When monoclinic P21/c Hf0.5Zr0.5O2 doped with 6.25% Ti on the cation sites (εxx = εyy = 0% referred to the polar phase's (001) plane, this phase's own lowest-energy orientation, one SQS realization, Hf15Zr15Ti2O64) is calculated with r2SCAN+rVV10, the monoclinic cell angle is 98.6 degrees, the V/N_cation is 34.09 Å³ and the mean in-plane stress (tensile positive) is -0.3 GPa.